Calculated properties

| Crystal | Space group | Case | Method | Remark | Result |
|---|---|---|---|---|---|
| rhombohedral Mg1 S2 Se2 Zn3 | R3m | - | HSE06 hybrid DFT | - | volume 22 Å^3/atom |
| hexagonal S2 Se6 V1 W3 | P$\bar{6}$m2 | - | v2-sregTM | - | DOS within ~0.4 eV of E$_F$ 0.095 states/eV per atom; spin polarisation near the Fermi level -24.41 %; max. atomic spin moment m$_s$ 0.941 μB |
| monoclinic Co1 Fe3 Pt4 | C2/m | - | optPBE-vdW | - | DOS within ~0.2 eV of E$_F$ 0.694 states/eV per atom; spin polarisation near the Fermi level -41.67 %; max. atomic spin moment m$_s$ 2.879 μB |
| triclinic H1 P1 Rb1 | P1 | at the lattice parameters of CsPH | HSE06 hybrid DFT | - | θ$_D$ from the mean sound velocity 145.6 K |
| trigonal Hf2 Se10 Sn3 | P$\bar{3}$m1 | - | r2SCAN+D3(BJ) | - | m$_h$* (harmonic average over directions) 0.314 mₑ |
| cubic Ir1 Mo1 Nb2 | Fm$\bar{3}$m | - | DFT-LDA | - | DOS within ~0.2 eV of E$_F$ 0.844 states/eV per atom; mean Fermi speed 4.092 10⁵ m/s; polycrystalline shear modulus in the Voigt-Reuss-Hill approximation 100.1 GPa; Hill-averaged Young's modulus 267.1 GPa; elastic tensor component C$_{11}$ 396.7 GPa; elastic tensor component C$_{12}$ 203.2 GPa |
| orthorhombic Al1 Cu1 Te4 Zn2 | Aem2 | - | SevenNet-0 (machine-learned potential) | - | compression modulus 47 GPa |
| monoclinic C1 K1 N5 O2 | Cc | - | GGA-PBEsol | - | volume 14 Å^3/atom |
| rhombohedral Cd1 Hg2 Te5 Zn2 | R3m | - | r2SCAN+D3(BJ) | - | E$_{form}$ -0.4 eV per atom |
| W3C | Pnma | - | MS-PBEl | - | DOS within ~0.4 eV of E$_F$ 0.421 states/eV per atom |
| LaCuInGa2 | Imm2 | - | BEEF-vdW | - | volume 22 Å^3/atom |
| zinc-blende GaSb | - | -1.6% equibiaxial strain in (001) | r2SCAN meta-GGA | - | volume 28 Å^3/atom |
| ε-Cu3Sn | Pmmn | +1.2% shear strain between [100] and [010] | r2SCAN meta-GGA | - | DOS within ~0.2 eV of E$_F$ 0.259 states/eV per atom; energy relative to the unstrained structure 0.427 meV per atom; τ 0.783 GPa |
| hexagonal Ca1 La2 Zn6 | P6/mmm | - | WC | - | DOS within ~0.2 eV of E$_F$ 0.840 states/eV per atom |
| monoclinic As7 Bi1 S12 | Pm | +0.8% equibiaxial strain in (010) | rVV10 | - | volume 23 Å^3/atom |
| hexagonal Ba1 Br1 H1 Se1 | P6$_3$mc | - | N12 | - | volume 31 Å^3/atom |
| hexagonal Mo2 Nb1 Se4 Te2 | P$\bar{6}$m2 | - | r2SCAN+D3(BJ) | - | spin polarisation near the Fermi level 5.42 % |
| CaTiF6 | R-3m | - | PET-MAD-S 1.6 (machine-learned potential) | - | E$_{form}$ -3.9 eV per atom |
| monoclinic Pb5 Se6 Zn1 | C2/m | - | GGA-PBEsol | doubtful | conduction-band effective mass 0.15 mₑ |
| tetragonal Nb7 Pt1 | I4/mmm | - | GGA-PBEsol | - | E$_{form}$ -0.2 eV per atom |
| tetragonal Ge3 Mo1 W4 | I4/mcm | - | GGA-PBEsol | - | DOS within ~0.4 eV of E$_F$ 0.600 states/eV per atom; polycrystalline shear modulus in the Voigt-Reuss-Hill approximation 104.1 GPa; Hill-averaged Young's modulus 274.8 GPa; elastic tensor component C$_{11}$ 417.2 GPa; elastic tensor component C$_{12}$ 204.9 GPa; elastic tensor component C$_{13}$ 168.0 GPa |
| Pt3Ni | P4/mmm | +0.8% uniaxial strain along [001] | WC | - | magnetic moment 0.3 μB/atom |
| trigonal Cd5 Mg1 Se4 Te2 | P3m1 | +1.6% uniaxial strain parallel to [11$\bar{2}$0] | PET-OMAD-S (machine-learned potential) | - | volume 30 Å^3/atom |
| tetragonal Be1 Ca1 O2 | I$\bar{4}$2d | +1.5% equibiaxial strain in (001) | DD-PBE0 | - | calculated direct gap E$_g$,dir 7.459 eV; median optical transition energy 12.62 eV |
| monoclinic Al1 B8 In1 P6 Sb4 | Pm | -2% uniaxial strain parallel to [010] | M06-SX | - | calculated band-gap energy 0.5 eV |
| Mg7CuO8 | R-3m | at 10 GPa | MACE-MPA-0 (machine-learned potential) | - | volume 9 Å^3/atom |
| trigonal Hf4 Se8 Te2 Zr1 | P3m1 | under 4 GPa | HSE06 hybrid DFT | - | DOS within ~0.4 eV of E$_F$ 0.123 states/eV per atom |
| tetragonal Mo1 Nb4 Zr4 | I4/mmm | - | r2SCAN meta-GGA | - | DOS within ~0.2 eV of E$_F$ 1.414 states/eV per atom |
| triclinic Mg10 N4 S3 Se1 | P1 | - | r2SCAN meta-GGA | - | volume 15 Å^3/atom |
| cubic O1 Sr1 | Pm$\bar{3}$m | under 15 GPa | rSCAN | doubtful | m$_h$* (harmonic average over directions) 0.801 mₑ |
| trigonal Cr2 S3 Se1 | P3m1 | +0.5% equibiaxial strain in (0001) | rMGGAC | doubtful: the gap is so narrow that the bands may be crossed or inverted | calculated direct gap E$_g$,dir 0.458 eV |
| orthorhombic Au4 Ti1 | Pnma | - | PET-MAD-S 1.6 (machine-learned potential) | - | θ$_D$ from the mean sound velocity 201.2 K |